compound, case, functional, remark, result
W(110) with a (2×1) array of threefold-coordinated O adatoms at a coverage of 0.5 ML, "MoCl5 adsorbed on a full inhibitor layer of aniline (bound by aniline → C6H6N* + ½ H2; 3.5 per nm²), less one molecule per cell,, 1.70 nm² supercell", r2SCAN+rVV10, -, "closest approach of the molecule's Cl to any inhibitor H atom 2.04 Å; nearest-neighbour distance from the molecule's Cl to surface W 2.60 Å; Δz of the precursor's Mo from the undisturbed layer's top heavy atom, positive above it -0.7 Å; total Bader charge of the adsorbed molecule -0.77 e"
hydroxyl-covered wurtzite ZnO(0001) (bridging OH coverage 5.6 nm⁻²), "MoCl5 adsorbed on a full inhibitor layer of aniline (bound by aniline + OH* → C6H6N* + H2O; 4.9 per nm²), less one molecule per cell,, 1.44 nm² supercell", r2SCAN+rVV10, "the adsorbed precursor is ionized, so this holds only at about one per cell; the polar slab has an unscreened field", "closest approach of the molecule's Cl to any inhibitor H atom 2.72 Å; Δz of the precursor's Mo from the undisturbed layer's top heavy atom, positive above it 1.7 Å; total Bader charge of the adsorbed molecule -0.56 e"